First-principles data

| compound | space group | case | theory | remark | lowest stable charge [e] |
|---|---|---|---|---|---|
| cubic ordered In0.25Al0.75P | P-43m | substitutional Nb impurity at the In site (NbIn), atomically ordered alloy | DD-RSH-CAM | a charge may not be stable | -1 |
| cubic ordered Mg0.25Zn0.75Se | P-43m | N in an interstitial position (N(i)), atomically ordered alloy | DD-RSH-CAM | a lower state may be missing; a further charge may be stable; this method missed its lab check | -1 |